Simulation summary

compound  space group  method  result  observed
MgMnSi  P4/nmm  HSE06  density of electronic states g(E) within roughly 0.2 eV on either side of the Fermi level 0.300 states/eV per atom; near-EF spin polarization 12.01 %  -
hexagonal UPt3  -  HISS  density of electronic states g(E) within roughly 0.2 eV on either side of the Fermi level 0.565 states/eV per atom; near-EF spin polarization 73.40 %; largest atomic spin magnetic moment 1.665 μ_B  ordered moment 0.02 μB (single crystal, for U, approximate, neutron diffraction)